* surface decomposition of CH3N* to CH2N* + H* on the Si termination of tetragonal-phase WSi2(112): optB88-vdW//rev-vdW-DF2 (remark: not checked against measurements) Δ_rE for separately adsorbed species 0.05 eV
* isolated neutral Al–As diatomic system, lowest electronic state found, relative to the separated-atom limit: scalar-relativistic LDA (remark: not checked against measurements) interaction energy at a separation of 1.8 Å -0.847 eV, interaction energy at a separation of 2 Å -2.212 eV, interaction energy at a separation of 2.2 Å -2.833 eV